Simulation summary

Compound, System, Theory, Remark, out-of-plane component of the cation–anion relative polar displacement for cation layer 2 [Å], out-of-plane component of the cation–anion relative polar displacement for cation layer 3 [Å], out-of-plane component of the cation–anion relative polar displacement for cation layer 4 [Å], out-of-plane component of the cation–anion relative polar displacement for cation layer 5 [Å], out-of-plane component of the cation–anion relative polar displacement for cation layer 6 [Å], out-of-plane component of the cation–anion relative polar displacement for cation layer 7 [Å]
orthorhombic (Pca2_1) HfO2(001) ferroelectric capacitor with W(110) electrodes at zero bias, "8 cation planes thick, bcc W strained to fit the film, abrupt single-domain model, polarization counted from cubic fluorite, with 1 O removed for each outermost cation at its top interface, polarized toward the top interface, planes counted from the interface that the polarization points away from", r2SCAN+rVV10, not checked against measurements, 0.23, 0.25, 0.25, 0.25, 0.24, 0.23
"short-circuited CoSi2/o-Hf0.5Zr0.5O2/CoSi2 heterostructure (polar Pca2_1 phase, Si-terminated electrodes, all layers (001)-oriented)", "8 cation planes thick, ordered alloy, fluorite-type CoSi2 strained to fit the film, abrupt single-domain model, polarization counted from cubic fluorite, with 1/2 F added for each outermost cation at its top interface, polarized away from the top interface, planes counted from the interface that the polarization points away from", r2SCAN+rVV10, not checked against measurements; the electrode is strained by up to 5.1%; an electrode reconstructed, 0.28, 0.29, 0.29, 0.29, 0.30, 0.28
orthorhombic (Pca2_1) Hf0.5Zr0.5O2(001) ferroelectric capacitor with Cu(111) electrodes at zero bias, "8 cation planes thick, ordered alloy, fcc Cu strained to fit the film, abrupt single-domain model, polarization counted from cubic fluorite, polarized from bottom to top, with one O moved from the film's outermost layer into the electrode at the top interface, one per 79 Å², neutral cell, planes counted from the interface that the polarization points away from", r2SCAN+rVV10, not checked against measurements, 0.31, 0.32, 0.32, 0.33, 0.34, 0.38